DFT-r2SCAN predicts that K<sub>5</sub>C<sub>3</sub>N<sub>6</sub> (Im-3m, cubic) has a real part of the dielectric constant at a wavelength of 633 nm of 2.5 and an imaginary permittivity ε″ at 633 nm of 0.01.
DFT-r2SCAN gives ScPt2Zn3 (P6/mmm) a real part of the dielectric constant at a wavelength of 633 nm of -5.8 and an imaginary permittivity ε″ at 633 nm of 7.7.
DFT-r2SCAN predicts that TmFe2Si2 (I4/mmm, tetragonal) has a real part of the dielectric constant at a wavelength of 633 nm of 1.4 and an imaginary permittivity ε″ at 633 nm of 15.
DFT-r2SCAN predicts that Sn<sub>3</sub>Ag<sub>2</sub>La<sub>2</sub> (Cmcm, orthorhombic) has a real part of the dielectric constant at a wavelength of 633 nm of 3.5 and an imaginary permittivity ε″ at 633 nm of 23.
r2SCAN+rVV10 gives La8P3NTe4 (R-3m) a real part of the dielectric constant at a wavelength of 633 nm of 6.7 and an imaginary permittivity ε″ at 633 nm of 2.3.
DFT-r2SCAN predicts that Ir<sub>3</sub>La<sub>7</sub> (P6<sub>3</sub>mc, hexagonal) has a real part of the dielectric constant at a wavelength of 633 nm of -4.2 and an imaginary permittivity ε″ at 633 nm of 15.
DFT-r2SCAN gives Ga<sub>4</sub>AgCu<sub>3</sub>Sr<sub>2</sub> (P-4m2, tetragonal) a real part of the dielectric constant at a wavelength of 633 nm of -17 and an imaginary permittivity ε″ at 633 nm of 12.
DFT-r2SCAN gives IrRuY<sub>4</sub> (C2/c, monoclinic) a real part of the dielectric constant at a wavelength of 633 nm of 2.4 and an imaginary permittivity ε″ at 633 nm of 17.
DFT-r2SCAN gives BaAgAuIn (R3m) a real part of the dielectric constant at a wavelength of 633 nm of -7.1 and an imaginary permittivity ε″ at 633 nm of 7.7.
DFT-r2SCAN gives Co<sub>9</sub>MoTa<sub>2</sub> (P4/mmm, tetragonal) a real part of the dielectric constant at a wavelength of 633 nm of 11 and an imaginary permittivity ε″ at 633 nm of 50.
DFT-r2SCAN gives RhOsEuSi<sub>2</sub> (I-4m2, tetragonal) a real part of the dielectric constant at a wavelength of 633 nm of 4.4 and an imaginary permittivity ε″ at 633 nm of 15.
DFT-r2SCAN predicts that Al<sub>7</sub>Ir<sub>5</sub>Ca<sub>6</sub> (P6<sub>3</sub>/mcm, hexagonal) has a real part of the dielectric constant at a wavelength of 633 nm of 0.42 and an imaginary permittivity ε″ at 633 nm of 16.
DFT-r2SCAN gives IrMoNbTi (F-43m, cubic) a real part of the dielectric constant at a wavelength of 633 nm of 2.2 and an imaginary permittivity ε″ at 633 nm of 59.
DFT-r2SCAN gives AuPdMg (Cm, monoclinic) a real part of the dielectric constant at a wavelength of 633 nm of -7.3 and an imaginary permittivity ε″ at 633 nm of 14.
DFT-r2SCAN predicts that ThMn12-type Be<sub>12</sub>Ti has a real part of the dielectric constant at a wavelength of 633 nm of -0.77 and an imaginary permittivity ε″ at 633 nm of 18.
DFT-r2SCAN gives Ga<sub>2</sub>PdBa<sub>2</sub> (C2/m, monoclinic) a real part of the dielectric constant at a wavelength of 633 nm of -5.1 and an imaginary permittivity ε″ at 633 nm of 12.